Calculated properties

Er5Ga3 in #193 | r2SCAN+rVV10 | largest principal value of ω_p 2.13 eV | ω_p,max/ω_p,mid 1.4
antiperovskite Ni3InN | r²SCAN | bulk modulus K 203 GPa
K8TaMo7O24 in #123 | r²SCAN | net magnetic moment μ 0.00 μ_B/atom
Li6SbTe2 in #164 | r2SCAN+D4 | net magnetic moment μ 0.03 μ_B/atom
AgZn2GaTe4 in #121, temperature: 300 | r²SCAN | lattice thermal conductivity along the c axis at room temperature (BTE, r2SCAN) 4.31 W/m·K
Pd5Cu2In2 in #63, spin-orbit: if heavy | r²SCAN | r2SCAN resistivity of a square wire of width 8 nm at room temperature, including any spin-orbit correction 17.3 uOhm cm
K2Ba2FeNb3O12 in #160 | r2SCAN+U | crystal density 5.54 g/cc | E_hull (compound itself excluded from the hull) 13 meV per atom
Nb4MoSi2P in #140 | r²SCAN | net magnetic moment μ 0.00 μ_B/atom
TcAlSi in #129 | r²SCAN | average volume per atom 13.4 Å³/atom
Zn2Ga2O5 in #63 | HSE06 | formation energy from the elements -1.73 eV/atom
Na2Sr2N in P-3m1 | PBEsol | resistivity of a square wire of width 8 nm at room temperature 18.9 uOhm cm
K2CoPt2S4 in C2/m | r²SCAN | bulk modulus K 31 GPa
Ba4HfAs4 in #218, temperature: 300 | r2SCAN+rVV10 | lattice thermal conductivity along the most conductive direction at room temperature (BTE, r2SCAN) 0.97 W/m·K | isotropic average of the lattice thermal conductivity tensor at room temperature without isotopic disorder (phonon Boltzmann equation, r2SCAN meta-GGA) 0.97 W/m·K | r2SCAN BTE 4ph share of heat-carrying phonon scattering at room temperature 3.5 % | r2SCAN BTE mean free path Λ_50 at 50% thermal conductivity accumulation at room temperature 62.6 nm | κ_L along a at room temperature (BTE, r2SCAN) 0.97 W/m·K | b-axis lattice thermal conductivity at room temperature from the Boltzmann transport equation with r2SCAN 0.97 W/m·K
Dy4HfMo3O14 in #148 | r2SCAN+U | bulk modulus K 196 GPa
LiCuFeSnS4(112) slab in #82 | r²SCAN | γ_surf 0.47 J/m2
cubic CdSe in #216, temperature: 300, mass of: Se, mass: 32.1 | Boltzmann equation in r2SCAN, with Se's mass set to 32.1 | relative coherence contribution to the lattice thermal conductivity at room temperature (BTE, r2SCAN, one element's mass changed) 1.40 % | r2SCAN BTE 4ph share of heat-carrying phonon scattering at room temperature with mass substitution on one element 39.7 % | mean free path Λ_50 at which the normalized cumulative κ_lat reaches 0.5 (r²SCAN BTE, one element's mass modified, T = 300 K) 201.3 nm | κ_L along a at room temperature (BTE, r2SCAN, one element's mass modified) 10.98 W/m·K | phonon thermal conductivity along the b axis at room temperature from r²SCAN Boltzmann transport calculations with the mass of one atomic species modified 10.98 W/m·K | phonon thermal conductivity in the c direction at room temperature from the BTE with r2SCAN force constants and one element assigned a different mass 10.98 W/m·K